First-principles data

## SrZnBe2F8 [C2/m]
r2SCAN + spin-orbit coupling results
spin-orbit-induced spin splitting in the valence band: 0.00 meV
coefficient α of the SOC-induced valence-band spin splitting: 0.00 eV Å
conduction-band spin splitting: 0.00 meV
k-linear conduction-band spin-splitting coefficient: 0.00 eV Å

## silicon dioxide (SiO2) [P21/c]
r2SCAN + spin-orbit coupling results
spin-orbit-induced spin splitting in the valence band: 0.00 meV
coefficient α of the SOC-induced valence-band spin splitting: 0.00 eV Å
conduction-band spin splitting: 0.00 meV
k-linear conduction-band spin-splitting coefficient: 0.00 eV Å